Computed values

Compound & Symmetry & System & Functional & Density of states within about 0.4 eV of the Fermi energy [states/eV per atom] \\
\hline
Mo3Ta4 & R3m & tungsten on the molybdenum site (next to 1 Mo and 7 Ta), on 1 of 12 sublattice sites & PBEsol & 0.809 \\